Compound & Space group & System & Method & Net magnetic moment [μB per atom] \\
\hline
AlCCrTa(112̄0) slab & P6̄m2 & film 7.4 angstroms in thickness & HSE06 hybrid DFT & 0.64 \\
FePt₈ & - & film, in (100) orientation,, slab thickness ca. 8 Å, Miller indices {110} referred to the underlying cubic lattice & r2SCAN meta-GGA & 0.67 \\